AgAuCd₂As₂ (R3m)
functional: PET-OMat-S (machine-learned potential)
remark: without LO-TO splitting
highest phonon wavenumber at q = 0 (without LO–TO splitting): 139 cm⁻¹

In₃GaN₃As (P3m1), +2% biaxial strain in the (11-20) plane
functional: PBEsol
remark: without LO-TO splitting
highest phonon wavenumber at q = 0 (without LO–TO splitting): 528 cm⁻¹

InGaAlSb₃ (Imm2), +1.5% shear strain between [010] and [100]
functional: PET-OMat-S (machine-learned potential)
remark: without LO-TO splitting
highest phonon wavenumber at q = 0 (without LO–TO splitting): 306 cm⁻¹

Ge₄TeSe₃ (R3m)
functional: LDA
remark: without LO-TO splitting
highest phonon wavenumber at q = 0 (without LO–TO splitting): 153 cm⁻¹

NaLuSe₂ (R3̄m)
functional: PET-MAD-S 1.6 (machine-learned potential)
remark: without LO-TO splitting
highest phonon wavenumber at q = 0 (without LO–TO splitting): 194 cm⁻¹

cuprite copper(I) oxide, +3% uniaxial strain along [111]
functional: rigid-ion Morse (force field)
remark: without LO-TO splitting
highest phonon wavenumber at q = 0 (without LO–TO splitting): 702 cm⁻¹
experimental value: unstrained Cu2O (Pn-3m): highest zone-centre phonon 79 meV (Γ4- (Γ15-) mode)

Ge₅Si (P3m1), at 1.5 GPa
functional: GFN1-xTB (tight binding)
remark: without LO-TO splitting
highest phonon wavenumber at q = 0 (without LO–TO splitting): 331 cm⁻¹

alpha-cobalt(II) sulfate, at 4.5 GPa
functional: r2SCAN
remark: without LO-TO splitting
highest phonon wavenumber at q = 0 (without LO–TO splitting): 1235 cm⁻¹

In₂AlSb₃ (Imm2)
functional: r2SCAN
remark: without LO-TO splitting
highest phonon wavenumber at q = 0 (without LO–TO splitting): 303 cm⁻¹

TeMoSe₆ (P4/mmm)
functional: PET-MAD-S 1.6 (machine-learned potential)
remark: without LO-TO splitting
highest phonon wavenumber at q = 0 (without LO–TO splitting): 225 cm⁻¹

Cd₃ZnS₄ (P4̄3m)
functional: PET-OMat-S (machine-learned potential)
remark: without LO-TO splitting
highest phonon wavenumber at q = 0 (without LO–TO splitting): 282 cm⁻¹

SrSnBi2 (I4/mmm)
functional: PBE
remark: without LO-TO splitting
highest phonon wavenumber at q = 0 (without LO–TO splitting): 119 cm⁻¹